Simulation summary

Q: What does r2SCAN+rVV10 give for the reaction O-H* + InMe3 → O-InMe2* + CH4 (InMe3 = trimethylindium) at a full inhibitor layer of butanethiol (bound by BuSH + OH* → C4H9S* + H2O; 3.3 per nm²) on a-HfO2 (6.7 OH/nm²) (1.19 nm² surface unit cell) (remark: one patch of a glass that a learned potential made)?
A: The Bader atomic charge of the O atom taking part in the reaction, at the transition state is -1.29 e, the Bader atomic charge of the H atom taking part in the reaction, at the transition state is 0.48 e, the Bader atomic charge of the In atom taking part in the reaction, at the transition state is 1.30 e and the Bader atomic charge of the C atom taking part in the reaction, at the transition state is -0.49 e.

Task: estimate the r2SCAN+rVV10 result for the reaction [C2H3O2]* + RuCpEt(CO)2 → [C2H3O2]Ru(C5H5)Et(CO)* + CO (RuCpEt(CO)2 = dicarbonyl(cyclopentadienyl)(ethyl)ruthenium) at a full inhibitor layer of acetic acid (bound by AcOH + OH* → C2H3O2* + H2O; 3.4 per nm²), less one molecule per cell, on a-SiO2 (4.1 OH/nm²) (1.45 nm² surface unit cell) (remark: an unconfirmed saddle; one patch of a glass that a learned potential made; the slab has a lower form).
Answer: Bader atomic charge of the O atom taking part in the reaction, at the transition state -1.20 e, Bader atomic charge of the Ru atom taking part in the reaction, at the transition state 0.93 e and Bader atomic charge of the C atom taking part in the reaction, at the transition state 0.97 e